DFT results

HfNb7C6Si2 (P3m1, no. 156) by DFT-r2SCAN → DOS within ~0.4 eV of EF 0.390 states/eV per atom
Ti8PdNi3 (P4/mmm, no. 123), neutral palladium antisite on the titanium site (site 2 of 4), 48 atoms per supercell by DFT-PBEsol → DOS within ~0.4 eV of EF 0.941 states/eV per atom, spin polarization near the Fermi level -0.06 %, total magnetic moment per cell 1.51 μB, largest on-site spin moment 0.182 μB
MgCu3O4 (Pm-3m, no. 221) by PBEsol+D3 → DOS within ~0.4 eV of EF 0.528 states/eV per atom
Ni5Cu3In4 (P2/m, no. 10), aluminum on the indium site (next to 3 Cu and 7 Ni), 1/8 substitution by DFT-PBEsol → DOS within ~0.4 eV of EF 0.514 states/eV per atom
InGa5N5Sb (P3m1) by DFT-PBEsol → DOS within ~0.4 eV of EF 0.105 states/eV per atom
Pt2Si3 (P6_3/mmc, no. 194) by LDA (VWN) → DOS within ~0.4 eV of EF 0.292 states/eV per atom
VPt4Pd2 (C2/m), neutral V-on-Pd antisite, 28-atom cell by DFT-PBEsol → DOS within ~0.4 eV of EF 1.005 states/eV per atom
TiCuGeSi (P4/nmm, no. 129), neutral missing silicon atom, 32 atoms per supercell by r²SCAN+SOC → DOS within ~0.4 eV of EF 0.460 states/eV per atom
La5GeSi2 (Fmmm, no. 69), neutral missing lanthanum atom (14-fold site), 32 atoms per supercell by DFT-r2SCAN → DOS within ~0.4 eV of EF 0.853 states/eV per atom
CoAl3 (P-3m1, no. 164), neutral missing cobalt atom, 36 atoms per supercell by rMS-RPBEl → DOS within ~0.4 eV of EF 0.501 states/eV per atom, spin polarization near the Fermi level -16.75 %, total magnetic moment per cell 5.459 μB, largest on-site spin moment 0.848 μB
WSi (P4/nmm, no. 129) by DFT-PBEsol → DOS within ~0.4 eV of EF 0.277 states/eV per atom
PdAu7 (Fm-3m, no. 225) by DFT (LDA) → DOS within ~0.4 eV of EF 0.288 states/eV per atom
Hf2WAl3 (R-3m, no. 166), tin on the aluminum site, 1/12 substitution by DFT-r2SCAN → DOS within ~0.4 eV of EF 0.542 states/eV per atom
NbAu2 (P6/mmm, no. 191), germanium on the gold site, 1/18 substitution by DFT-r2SCAN → DOS within ~0.4 eV of EF 0.534 states/eV per atom
FeSi-type PdGa by OFR2 → DOS within ~0.4 eV of EF 0.289 states/eV per atom
AgCu2 (Fd-3m, no. 227), neutral copper antisite on the silver site, 48 atoms per supercell by DFT-r2SCAN → DOS within ~0.4 eV of EF 0.279 states/eV per atom
Mg2PtPd (Cmmm, no. 65), nickel on the platinum site, 1/8 substitution by DFT-r2SCAN → DOS within ~0.4 eV of EF 0.244 states/eV per atom
Pt2In3 (P-3m1, no. 164), silver on the platinum site, Ag doping level: 8.33% by DFT-PBEsol → DOS within ~0.4 eV of EF 0.264 states/eV per atom
Y3Rh3In2 (P6_3/mcm, no. 193) by BEEF-vdW → DOS within ~0.4 eV of EF 0.667 states/eV per atom
Cu3Au-type TiPt3, iron on the platinum site, 1/24 substitution by DFT-r2SCAN → DOS within ~0.4 eV of EF 0.545 states/eV per atom, spin polarization near the Fermi level -35.70 %, largest on-site spin moment 2.718 μB
Au5Ag2In6Sb2 (P1, no. 1), lead on the indium site (site 4 of 6), 1/12 substitution by DFT-HSE06 → DOS within ~0.4 eV of EF 0.281 states/eV per atom
Fe5RhPt2 (I4/mmm), Ag substituting for Rh, 1 in 4 by DFT-r2SCAN (remark: doubtful: it relaxed to a cell whose proportions differ from the given one's by over 8%) → DOS within ~0.4 eV of EF 0.711 states/eV per atom, spin polarization near the Fermi level -67.23 %, total magnetic moment per cell 67.63 μB, largest on-site spin moment 3.248 μB
L12 TaCo3 (Pm-3m, no. 221), vanadium on the tantalum site, 1/8 substitution by DFT-PBEsol → DOS within ~0.4 eV of EF 1.072 states/eV per atom
Ni5SbGe2S8 (I-4m2, no. 119), two solute atoms far from each other by DFT-r2SCAN → DOS within ~0.4 eV of EF 0.677 states/eV per atom